Calculated properties

Q: What does DFT (PBE) give for SnNbBa₂O₆ in P4/mmm (biaxial ε∥ = -0.75%, (001) plane) (remark: doubtful)?
A: The density of states N(E) averaged over approximately EF ± 0.2 eV is 0.256 states/eV per atom.

Task: estimate the rSCAN result for AuAg₃Mg₄ in Im3̄m (remark: doubtful).
Answer: density of states N(E) averaged over approximately EF ± 0.2 eV 0.283 states/eV per atom

Task: estimate the r2SCAN meta-GGA result for GaLi₂ in Cmcm (biaxial ε∥ = +1%, (010) plane).
Answer: density of states N(E) averaged over approximately EF ± 0.2 eV 0.214 states/eV per atom, energy difference ΔE with respect to the unstrained lattice 0.439 meV/atom and mean in-plane stress σ∥ (positive = tensile) 0.756 GPa

Q: What does vdW-DF-cx give for MoReTe4 in P-6m2?
A: The density of states N(E) averaged over approximately EF ± 0.2 eV is 0.647 states/eV per atom and the maximum site-projected spin moment is 0.090 Bohr magnetons.